Calculated properties

| Formula | Space group | System | Functional | Remark | Substitution energy E_sub [eV] |
|---|---|---|---|---|---|
| Ca2MgPd3As4 | P-4m2 | Au substituting for Pd (4-fold site), 1 in 12 | GGA-PBEsol | - | 0.47 |
| W2Ba3O9 | R-3c, #167 | Sb dopant on a W site (Sb_W), 1 in every 4 substituted | GGA-PBEsol | - | 5.85 |
| chalcopyrite AgInS2 | I-42d | Sc substituting for Ag, 1 in 8 | r2SCAN meta-GGA | - | -1.42 |
| CrNbN | P4/nmm, #129 | W dopant on a Cr site (W_Cr), 1 in every 8 substituted | vdW-DF2 | doubtful: it includes the strain energy of another functional's geometry | 0.28 |
| zircon (ZrSiO4) | - | Mg dopant on a Si site (Mg_Si), 1 in every 6 substituted | mBEEF | - | 7.51 |
| GaCuMg2Se4 | I-42m, #121 | Cl dopant on a Se site (Cl_Se), 1 in every 20 substituted | optPBE-vdW | doubtful: it includes the strain energy of another functional's geometry | 0.02 |
| Co3Fe5B4 | Cm, #8 | Zn dopant on a Fe site (Zn_Fe) (site 4 of 5), 1 in every 15 substituted | r2SCAN+rVV10 | doubtful: it includes the strain energy of another functional's geometry | 1.01 |
| Cr4TaTi | F-43m, #216 | Sc dopant on a Ti site (Sc_Ti), 1 in every 4 substituted | r2SCAN meta-GGA | - | 0.72 |